Calculations on a zinc-for-silicon substitution (Zn_Si) in trimolybdenum silicide (space group Pm-3n) (rich limits from the elemental reference phases or the onset of spontaneous vacancy formation, neglecting secondary compound phases) with RPBE on r2SCAN geometries (remark: not checked against measurements) yield a solution energy (Mo-rich, Zn from bulk Zn) of -0.07 eV and a solution energy (Si-rich, Zn from bulk Zn) of 1.15 eV.
With HSE06 on r2SCAN geometries, we obtain for an In atom (bonded to 5 O; to 6 O without the defect; 2.41 Å from the defect) at an O vacancy with one H 4.3 Å away (charge +1; as H on metal; the missing O was bonded to 2 In and 1 Ga; the metals nearest to the vacant site are Ga at 1.9 Å, In at 2.4 Å, In at 2.9 Å, Zn at 3.3 Å and Zn at 4.0 Å) in reduced-density amorphous InGaZnO4 (ρ = 4.75 g cm⁻³) (remark: such values missed their lab check, which had only other elements; a learned potential made the glass) a quadrupole coupling C_Q of ¹¹⁵In of 221 MHz.
Calculations on gaseous AsH2Ph (name: phenylarsine) with binary-encounter-Bethe (BEB) theory on G0W0 levels//ωB97X-D3(BJ) (remark: not checked against measurements) yield a total electron-impact ionization cross section at 10 eV of 0.281 Å², a total electron-impact ionization cross section at 12 eV of 1.39 Å², a total electron-impact ionization cross section at 15 eV of 3.78 Å², a total electron-impact ionization cross section at 20 eV of 8.03 Å², a total electron-impact ionization cross section at 30 eV of 14.0 Å² and a total electron-impact ionization cross section at 50 eV of 18.3 Å².
With r2SCAN with semicore states, we obtain for a Zn atom (bonded to 5 O at 1.97 to 2.45 Å) in amorphous mixed oxide of indium, gallium and zinc in the atomic proportions 1:1:2 (defect-free, melt-quenched sample 7) (remark: such values missed their lab check; a learned potential made the glass) a quadrupole coupling C_Q of ⁶⁷Zn of 18.0 MHz.
With DFT-HSE06, we obtain for a nitrogen-for-oxygen substitution paired with a tantalum-for-hafnium substitution (N_O–Ta_Hf) in m-hafnium dioxide (O site with Hf coordination number 3 and average bond distance 2.08 Å, supercell moment 1 μB for charge +3, 0 μB for charge +2, metastable atomic arrangement for charge +3) (remark: one charge is never the lowest (negative U); the pair isn't bound at some charges; the host also self-traps holes; such barriers missed their lab check, and real ones can be far lower) a classical capture barrier from the configuration-coordinate curves (hole capture at charge +2) of 0.00 eV and a Marcus capture barrier (hole capture at charge +2) of 0.00 eV.
With HSE06 (partly with r2SCAN force constants) + T-matrix and Boltzmann transport, we obtain for an arsenic interstitial (As_i) in aluminium nitride (neutral charge state, 1 unpaired electron, defect concentration 1 × 10²⁰ cm⁻³) (remark: the same calculation in r2SCAN missed its lab check; leaves out scattering by the defect's spin or reorientation) a mean phonon-defect scattering rate (2 THz) of 3.8 ns⁻¹, a mean phonon-defect scattering rate (3 THz) of 140 ns⁻¹, a mean phonon-defect scattering rate (4 THz) of 300 ns⁻¹, a mean phonon-defect scattering rate (6 THz) of 160 ns⁻¹, a mean phonon-defect scattering rate (8 THz) of 180 ns⁻¹ and a mean phonon-defect scattering rate (12 THz) of 190 ns⁻¹.
With DFT-HSE06, we obtain for V_O–N complex near the a-La2O3/a-SiO2 interface (within non-crystalline La2O3, 1.8 Å from interface no. 1) (remark: one site in one model; a metastable level; this method missed its lab check) a transition level above valence band of amorphous La2O3 (0/-1) of 1.99 eV.
With harmonic transition-state theory on rev-vdW-DF2, we obtain for the splitting of surface-bound CH3CH(CH3)OH into surface-bound CH3CH(CH3)O and one H adatom on Mo(110) with C6H5C2H5 preadsorbed at an areal density of 1.7 nm⁻² (1.75 nm² cell, PhEt: ethylbenzene) (remark: this method missed its lab check on clean surfaces' barriers; the search may have missed a lower arrangement of the layer; may be too fast, as any rise to the separated fragments isn't counted) a log10 of the forward rate constant in s⁻¹ (200 °C) of 12.0, a log10 of the forward rate constant in s⁻¹ (300 °C) of 12.2 and a log10 of the forward rate constant in s⁻¹ (400 °C) of 12.3.
Calculations on carbon on oxygen's site with extra hydrogen near the interface of amorphous SiO2 on amorphous InGaZnO4, model 2 (within non-crystalline InGaZnO4, 3.4 Å from interface no. 2) with DFT-HSE06 (remark: one site in one model; shallow levels aren't counted; the passivant doesn't stay bonded at the defect; includes a wider rearrangement of the stack) yield a stable charge with the Fermi level at the VBM of amorphous InGaZnO4 of 7 e and a stable charge with the Fermi level at the CBM of amorphous InGaZnO4 of -1 e.
Calculations on substitutional N on the Si site near the Si(001) surface covered with Si3N4 (z = 9.0 Å into Si, with z = 0 at interface 2) with DFT-r2SCAN (remark: one site in one model; one charge is only metastable; the same calculation in HSE06 missed its lab check) yield a transition level above valence band of Si (+1/0) of -0.14 eV.
With ωB97M-V/SMD//B3LYP-D4, we obtain for the aqueous cleavage of the Si-O bond of Si(CH3)3-OH (a cluster model of a low-k organosilicate) by OH⁻ (3 further explicit waters, etchant at 1 mol/L, associative path) (remark: this method missed its lab check) a Gibbs energy barrier at 25 °C (largest rise from the reactants or any minimum reached first) of 75.2 kJ/mol, a log10 of the Eyring rate per bond in s⁻¹ (25 °C, 1 mol/L of etchant) of -0.4 and a log10 of the second-order Eyring rate constant per bond in L mol⁻¹ s⁻¹ (25 °C, dilute limit) of -0.4.
With RPBE on rescaled rev-vdW-DF2 geometries, we obtain for outward P diffusion at Nb(110) (1.6 P/nm², subsurface (2.15–4.3 Å) → surface, most stable sites) (remark: not checked against measurements) an overall barrier (without zero-point energy) of 1.43 eV.
Calculations on an O atom (bonded to C; O-C 1.16 Å) of intact adsorbed dicobalt hexacarbonyl tert-butylacetylene on clean β-Si3N4(0001) surface (θ = 0.67 nm⁻²) with r2SCAN+rVV10 (remark: the surface is metastable, as it has a lower form; partly dissociated, with a bond stretched by over 18%; at best metastable, as a reacted form is lower; a bond of the surface opens) yield a height above the adsorbate-free surface's top heavy atom of 3.3 Å.
With r2SCAN+rVV10 on rev-vdW-DF2 geometries, we obtain for an ordered monolayer of the phosphonic acid C6H6F9O3P (R-PO(OH)2 → RPO3H* + ½ H2, R = 1H,1H,2H,2H-perfluorohexyl) on unfunctionalized TiN(100) (2-molecule cell, 3.2 molecules/nm²) (remark: this kind of calculation missed its lab check; such changes were mostly too negative) a change in work function on coating of 1.67 eV.
Calculations on a Si dangling bond (backed by two Si and one Ge, a model of the Pb1 centre) with N in place of the Si near the interface of SiO2 layer on Si0.75Ge0.25(001) strained to match silicon in-plane (1.0 Å from interface 1 on the Si0.75Ge0.25 side) with DFT-r2SCAN (remark: one site in one model; shallow levels aren't counted) yield a stable charge across the gap of Si0.75Ge0.25 of 0.00 e.
With rev-vdW-DF2, we obtain for the band of the C-O stretch of CO bonded to Ru (mixed with the C-O stretch of CO bonded to W; one mode per cell) at the reacting site before the step W(CO)5* → W(CO)4* + CO* (earlier: W(CO)6 dissociates at its bond to CO) on bare Ru(0001) (1.0 nm² cell) (remark: not checked against measurements) an infrared intensity (per cell, field normal to the surface) of 12 km/mol.